Task: estimate the transition-state theory on ωB97M-V//r2SCAN+rVV10 result for the reaction [C6H6N]* + HfCl4 → Cl* + [C6H6N]HfCl3 at a full inhibitor layer of aniline (bound by aniline + OH* → C6H6N* + H2O; 4.2 per nm²) on a-HfO<sub>2</sub> with a surface OH coverage of 6.7 per nm² (1.19 nm² supercell, gas pressure 10 Pa) (remark: not checked against measurements; from a constrained structure, not a true saddle; one patch of a glass that a learned potential made; with estimated vibrations).
Answer: log10 of the rate constant of the reaction from the adsorbed state in s⁻¹ (250 °C) 2.4

Task: estimate the r2SCAN meta-GGA result for Mo (space group Im-3m) (strained along the (110) plane normal, no lateral cell relaxation) (remark: past the first instability in r2SCAN).
Answer: strain energy (at 21% tensile strain) 590.0 meV/atom, strain energy (at 24% tensile strain) 721.4 meV/atom, strain energy (at 27% tensile strain) 856.1 meV/atom, strain energy (at 30% tensile strain) 991.6 meV/atom, strain energy (at 33% tensile strain) 1125.9 meV/atom and strain energy (at 36% tensile strain) 1257.9 meV/atom

Q: What does r2SCAN+rVV10 give for SiCl<sub>2</sub> adsorbed on Si(100)-(2×1) with one OH and one H per dimer, all OH on the same side of the row (adsorbed as the whole molecule, 0.85 per square nanometre) (remark: at best metastable, as a reacted form is lower in r2SCAN+rVV10)?
A: The net Bader charge on the adsorbate is 0.03 e and the vacuum level shift on adsorption is 0.58 eV.

Q: What does r2SCAN meta-GGA give for a Zn atom (bonded to 4 O at 1.89 to 2.04 Å) in amorphous InGaZnO4 of low density (4.75 g/cm³) (defect-free, quenched sample 4) (remark: such values missed their lab check; a learned potential made the glass)?
A: The quadrupole coupling C_Q of ⁶⁷Zn is 23.1 MHz and the field-gradient asymmetry η is 0.14.

Q: What does transition-state theory on HSE06-D3(BJ)//r2SCAN+rVV10 give for the reaction O-SiH3* + H2O → O-SiH2(OH)* + H2 (co-reactant's ligand exchange; following O-H* + SiH3(NiPr2) → O-SiH3* + HNiPr2; the grafted Si is bonded to one O of the surface) on OH-terminated α-cristobalite SiO<sub>2</sub>(101), 4.9 single SiOH/nm² (1.63 nm² surface cell) (remark: r2SCAN+rVV10 missed its lab check on barriers)?
A: The log10 of the rate of crossing the barrier in s⁻¹ (from the gas at 1 Torr, per free site, 100 °C) is -8.0, the log10 of the rate of crossing the barrier in s⁻¹ (from the gas at 1 Torr, per free site, 200 °C) is -6.4, the log10 of the rate of crossing the barrier in s⁻¹ (from the gas at 1 Torr, per free site, 300 °C) is -5.4, the log10 of the rate of crossing the barrier in s⁻¹ (from the gas at 1 Torr, per free site, 400 °C) is -4.7, the log10 of the rate constant of crossing the barrier in s⁻¹ (from the adsorbed state, 100 °C) is -5.5 and the log10 of the rate constant of crossing the barrier in s⁻¹ (from the adsorbed state, 200 °C) is -2.2.

Q: What does B3LYP-D4/C-PCM give for the intermediate in the aqueous cleavage of the Ge-Ge bond of GeH2(GeH3)-GeH3 (a cluster model of germanium) by HO2⁻ (keeping its O-O bond) (3 further explicit waters, etchant at 1 mol/L, direct path with no adduct; at this point: with the bond broken and a new group on the center)?
A: The Ge-Ge distance (bond to the leaving group) is 4.767 Å, the Ge-O distance (new bond) is 1.871 Å and the angle between the new bond and the bond to the leaving group is 50 degrees.

Task: estimate the rev-vdW-DF2//r2SCAN+rVV10 result for the reaction CoCp2 → Co(C5H5)* + C5H5* (CoCp2 = bis(cyclopentadienyl)cobalt) at a full inhibitor layer of acetylacetone (enol) (bound by Hacac → C5H7O2* + ½ H2; 2.7 per nm²) on bare copper(111) (1.48 nm² supercell) (remark: not checked against measurements; the inhibitors move aside, over an unknown barrier).
Answer: reaction energy (from the separated reactants to the adsorbed products) -0.13 eV

Q: What does r2SCAN on r2SCAN+rVV10 geometries give for reacted ZrCp(NMe2)3 (split into C9H17N2Zr (on Ir) and C2H6N (on Ir)) on clean (111) surface of iridium (surface coverage 0.98 nm⁻²) (remark: other products may be lower)?
A: The work function with the adsorbate is 3.47 eV.

Q: What does r2SCAN on HSE06 geometries give for a Li atom occupying a Ga lattice site (LiGa) in wurtzite GaN (space group P6<sub>3</sub>mc) (charge +1, spin 3/2, about Cs symmetry, nucleus: N with 3 Ga at 1.95 Å and 1 Li at 2.20 Å, with the most spin, mean of 3 alike) (remark: a lower, rearranged state exists; the ground state is unsure)?
A: The quadrupole coupling eQVzz/h of ¹⁴N is 2.30 MHz and the net spin on the atom (in its Voronoi cell) is 0.566 electrons.

Task: estimate the r2SCAN meta-GGA result for bismuth incorporated on the aluminum sublattice in alpha-alumina (space group R-3c) (q = +2) (remark: such values missed their lab check, which had only other elements).
Answer: initial-state Al 2p binding-energy shift from the perfect crystal (one atom 2.9 Å from the defect's centre) 1.13 eV, initial-state Al 2p binding-energy shift from the perfect crystal (mean over 3 atoms 3.0 Å from the defect's centre) 0.96 eV and initial-state Al 2p binding-energy shift from the perfect crystal (mean over 2 atoms 3.3 Å from the defect's centre) 0.76 eV

Task: estimate the r2SCAN+rVV10//rev-vdW-DF2 result for the reaction RuH2* + H* → RuH* + H2* on Ru(0001) (remark: this method puts whole depositions too far uphill).
Answer: reaction energy (each species adsorbed separately) 0.62 eV

Task: estimate the PBEsol at r2SCAN's lattice result for a H interstitial defect paired with a substitutional Si dopant (H<sub>i</sub>–Si<sub>C</sub>) in diamond (C) (charge +1, C1 symmetry, local vibrational mode: the 2nd highest of 2).
Answer: harmonic wavenumber (96-site cell, one k-point) 1864 cm-1

Q: What does RPBE//r2SCAN+rVV10 give for a neutral Ge atom on Si's site in bare Si(001)-(2×1) surface, biaxial strain +1.5% (2.44 nm² surface cell) (remark: r2SCAN+rVV10 missed its lab check)?
A: The segregation energy from the ninth atomic layer to the sixth atomic layer (negative if favourable) is 0.00 eV.

Q: What does HSE06 ΔSCF on r2SCAN geometries give for an O atom (neighbours Ga at 1.86 Å (which has 4 O), Ga at 1.89 Å (4 O), Zn at 1.96 Å (4 O); 3.16 Å from the defect) at an O vacancy (charge +2; the missing O was bonded to 2 Ga and 1 Zn; nearest metals Zn at 2.7 Å, Ga at 2.7 Å, Ga at 3.1 Å, Zn at 3.7 Å and Ga at 3.8 Å) in amorphous Ga-Zn oxide (Ga:Zn = 1:1) (remark: not checked against measurements; a learned potential made the glass; without the cell's charged background, about 0.2 eV higher per unit of positive charge)?
A: The core-level O 1s binding-energy shift (relative to its element's mean in the defect-free film) is 0.74 eV.

Task: estimate the r2SCAN with a full core hole result for an O atom (neighbours Ga at 1.81 Å (which has 4 O), Zn at 1.92 Å (4 O), In at 2.23 Å (5 O); 3.45 Å from the defect) at an O vacancy (charge 0; the missing O was bonded to 2 In and 2 Zn; nearest metals In at 1.7 Å, In at 2.2 Å, Zn at 2.2 Å, Zn at 2.6 Å and In at 3.4 Å) in amorphous indium gallium zinc oxide with an atomic ratio of In:Ga:Zn = 4:2:3 (1 eV smearing, energy calibration from the experimental ZnO peak position) (remark: such values missed their lab check; a learned potential made the glass).
Answer: onset of the O K-edge absorption (where the cross-section reaches 0.25 Mb) 531.72 eV, centroid of the O K-edge absorption (over 528 to 548 eV) 538.54 eV, peak energy of the O K-edge absorption (1st of 2 peaks) 535.9 eV and peak energy of the O K-edge absorption (2nd of 2 peaks) 542.9 eV

Q: What does ωB97M-V/SMD//B3LYP-D4 give for the H<sub>2</sub>SO<sub>4</sub>-aided reaction of Si(OH)<sub>3</sub>-NH<sub>2</sub> (SiN cluster model) with liquid water to break the Si-N bond (associative reaction path, 1 M etchant as a preformed complex, 3 added explicit waters) (remark: this method missed its lab check)?
A: The Gibbs energy of the product complex relative to the separated reactants (25 °C) is -81.6 kJ/mol.

Q: What does r2SCAN+rVV10//rev-vdW-DF2 give for HCHO adsorbed on W(110) (remark: the same calculation in rev-vdW-DF2 missed its lab check on binding energies)?
A: The harmonic free energy of adsorption at 10 Pa (200 °C) is -1.57 eV, the harmonic free energy of adsorption at 10 Pa (300 °C) is -1.31 eV and the harmonic free energy of adsorption at 10 Pa (400 °C) is -1.05 eV.

Task: estimate the r2SCAN+rVV10//rev-vdW-DF2 result for the reaction CHOH* → CH* + OH* on Rh(211) (remark: the same calculation in rev-vdW-DF2 missed its lab check; the slab's lower magnetic state isn't used).
Answer: activation barrier from the adsorbed reactant 0.92 eV

Task: estimate the PBEsol + Kubo-Greenwood result for randomly placed Si atoms on Nb sites in NbSi2 (space group P6222) (12.2 per 100 lattice sites, or 37% of the Nb sites, atoms at rest, averaged over directions) (remark: not checked against measurements; the lattice partly rebuilt itself on relaxing).
Answer: residual resistivity 180 μΩ cm and residual resistivity per defect concentration 15 μΩ cm per % of sites

Task: estimate the r2SCAN on r2SCAN+rVV10 geometries result for one CO molecule in porous low-k organosilicate glass (SiCOH) with two methyl groups per three Si atoms (simulated as Si<sub>27</sub>C<sub>18</sub>O<sub>45</sub>H<sub>54</sub>) (remark: not checked against measurements; the glass is a bond-switching model).
Answer: solution energy at the lowest site (from the free gas, negative if bound, median over 5 cells) -0.07 eV

Task: estimate the LAK on r2SCAN geometries result for an O atom (bonded to 2 In and 2 Ga at 1.94 to 2.34 Å) in amorphous In-Ga oxide (In:Ga = 1:1) (defect-free, quenched sample 2) (remark: such values missed their lab check; a learned potential made the glass).
Answer: quadrupole coupling C_Q of ¹⁷O 2.03 MHz

Q: What does harmonic transition-state theory on r2SCAN+rVV10//rev-vdW-DF2 give for the dissociation of adsorbed SiCl<sub>3</sub>F into adsorbed SiCl<sub>3</sub> and adsorbed F on the Ru/Si-terminated (110) surface of CsCl-type RuSi (remark: the same calculation in rev-vdW-DF2 missed its lab check on barriers; the path may rise further; only an estimate, as no saddle converged)?
A: The log10 of the forward rate constant in s⁻¹ (200 °C) is 3.5, the log10 of the forward rate constant in s⁻¹ (300 °C) is 5.0, the log10 of the forward rate constant in s⁻¹ (400 °C) is 6.1, the log10 of the backward rate constant in s⁻¹ (300 °C, per site at unit coverages) is 0.5 and the log10 of the reaction probability per collision from the gas (300 °C) is -7.2.

Task: estimate the r2SCAN+rVV10 with HSE06 band edges + a hydrogenic model with r2SCAN's band mass result for C on As's site in zinc-blende InAs (space group F-43m) (remark: spin-orbit coupling matters here, and is left out; this method missed its lab check).
Answer: transition level above valence band (0/-1) 0.02 eV and transition level below conduction band (0/-1) 0.40 eV

Task: estimate the r2SCAN + a Boltzmann size-effect model result for gamma-TiAl (space group P4/mmm) (monocrystalline, zero surface specularity, mean over crystallographic orientations) (remark: not checked against measurements; its bulk resistivity comes from a calculation that missed its lab check).
Answer: thin-film resistivity at 295 K (5 nm thick) 27.1 μΩ cm, thin-film resistivity at 295 K (10 nm thick) 22.2 μΩ cm, thin-film resistivity at 295 K (20 nm thick) 19.7 μΩ cm and thin-film resistivity at 295 K (50 nm thick) 18.3 μΩ cm

Task: estimate the ωB97X-D3(BJ) result for gaseous WMe4 (name: tetramethyltungsten).
Answer: zero-point energy 3.799 eV